{"compound": "a free-standing (100) film of 6 cation layers cut from rutile (P42/mnm) SnO2", "system": "2×1 cell, with 1 × (O replaced by 2 Cl) on each face per 30 Å² cell", "method": "r²SCAN+rVV10", "remark": "not checked against measurements", "surface stress f_xx (x along the 6.40 Å cell edge, tensile > 0) [N/m]": -1.02, "in-plane surface stress normal to the 6.40 Å lattice vector (positive = tensile) [N/m]": -1.01, "surface shear stress magnitude along the 6.40 Å cell vector [N/m]": 0.00}